Calculated properties

Calculations on YAgTeSe in P2/m with CAM-B3LYP yield a calculated band gap of 3.9 eV.